Computed values

Q: What does DFT (r2SCAN) give for rhombohedral Mg$_{13}$RuRh$_{6}$Cu$_{21}$In (R3)?
A: The formation energy is -0.19 eV atom⁻¹.